When the rhodium bismuth arsenide RhBiAs [No. 14] is calculated with DFT (r2SCAN), the As 4s PDOS per atom integrated over occupied states is 1.7, the E_F-referenced center of mass of the occupied As 4s partial DOS is -11.28 eV, the As 4p PDOS per atom integrated over occupied states is 3.4 and the E_F-referenced center of mass of the occupied As 4p partial DOS is -3.58 eV.